| Compound | Symmetry | Case | Method | Remark | Energy of substitution [eV] |
|---|---|---|---|---|---|
| WPt2 | Immm | Nb substituting for W, 1 in 9 | DFT-PBEsol | - | -1.15 |
| titanium(IV) sulfide (TiS2) | - | Sb dopant on a Ti site (Sb_Ti) in a sheet, 1 out of 12 | DFT (LDA) | doubtful | 4.07 |
| AlIn2PAs2 | P3m1 | Cd dopant on an In site (Cd_In) (next to 1 As and 3 P), 1 out of 8 | PET-OMat-S (machine-learned potential) | - | 0.66 |
| NbTa2N3 | P-62c | Hf dopant on a Ta site (Hf_Ta) (6-fold site), 1 out of 12 | DFT-PBEsol | doubtful | -1.23 |
| B-type scandia | - | N dopant on an O site (N_O) (site 2 of 5), 1 out of 18 | DFT-r2SCAN | doubtful: it includes the strain energy of another functional's geometry | 5.51 |
| Pb2PtLi6 | P-62m | Ge dopant on a Pb site (Ge_Pb), 1 out of 6 | DFT-PBE | doubtful: it includes the strain energy of another functional's geometry | -0.22 |
| Hf2SeTe3 | P3m1 | Sb substituting for Te (site 3 of 3), 1 in 12 | r2SCAN+rVV10 | - | 1.54 |
| ScAgKCsCl6 | F-43m | Hg dopant on an Ag site (Hg_Ag), 1 out of 4 | DFT (LDA) | doubtful: it includes the strain energy of another functional's geometry | 1.12 |
| Fe2BaPAs | I4mm | Sr dopant on a Ba site (Sr_Ba), 1 out of 5 | DFT-PBEsol | - | 0.17 |
| γ-germanium(IV) nitride | Fd-3m | S dopant on a N site (S_N), 1 out of 16 | PET-OMat-S (machine-learned potential) | - | 1.62 |
| zirconium diarsenide (ZrAs2) | Pnma | Bi dopant on an As site (Bi_As) (7-fold site), 1 out of 16 | WC | doubtful: it includes the strain energy of another functional's geometry | 1.30 |
| WGeSi | I4mm | As dopant on a Si site (As_Si), 1 out of 9 | PET-OMat-S (machine-learned potential) | - | 0.90 |
| ScZnAlO4 | R3m | Si substituting for Al, 1 in 4 | DFT-PBEsol | - | 2.94 |
| LiNa2F3 | P-3m1 | Mn dopant on a Li site (Mn_Li), 1 out of 4 | DFT-PBE | - | 4.67 |
| Mo2SeTe3 | P3m1 | As dopant on a Te site (As_Te) (site 1 of 3), 1 out of 12 | DFT (LDA) | doubtful: it includes the strain energy of another functional's geometry | 0.59 |
| Ga2Al3As4Sb | Cm | Sn substituting for Ga (next to 1 As and 3 Sb), 1 in 6 | r2SCAN+rVV10 | doubtful: it includes the strain energy of another functional's geometry | 1.63 |